Computed values

We ran DFT-r2SCAN on the Fe₄PtNi₃(112̄0) surface (R3m, No. 160) (t_film = 6.4 Å) (remark: doubtful: the cells may differ in a second way, such as a distortion that only some of them made, so their differences needn't come from the stated change) and found that its largest on-site spin moment is 3.255 Bohr magnetons. When the Cu₃O₂F₂(010) surface (P2₁/c, No. 14) (t_film = 12.0 Å) is calculated with DFT-HSE06 (remark: doubtful: two programs disagree under PBEsol), the largest on-site spin moment is 0.777 Bohr magnetons. We ran DFT-HSE06 on the Ba₂CoN₂(010) surface (C2/m, No. 12) (t_film = 11.2 Å) (remark: doubtful: the cells may be in different spin or electronic states, so their differences needn't come from the stated change) and found that its largest on-site spin moment is 2.052 Bohr magnetons. When substitutional P on the S site (site 6 of 8) in Ta₂WVS₈ (P3m1, No. 156) (sublattice concentration 1/24) is calculated with HSE06+D3(BJ), the largest on-site spin moment is 1.131 Bohr magnetons.